Simulation summary

Q: What does DFT (r2SCAN) give for an O atom (bonded to 2 In and 2 Zn; 2.91 Å from the defect) at interstitial H (charge +1; as a hydroxyl; nearest metals Zn at 2.5 Å, Ga at 2.6 Å, In at 2.6 Å, Zn at 2.9 Å and In at 3.1 Å) in amorphous phase of InGaZnO4 (270 K/ps quench) (remark: such values missed their lab check; a learned potential made the glass)?
A: The ¹⁷O quadrupole coupling constant (C_Q) is 3.11 MHz and the η_Q is 0.74.